First-principles data

r2SCAN predicts that hexagonal Y₃Al₄Si₂ (P6̄2m) has an electronic DOS at the Fermi energy of 0.39 per eV per atom.
r2SCAN predicts that orthorhombic Ti₂Co₂Sn (Cmmm) has a net magnetization of 0.00 μ_B/atom.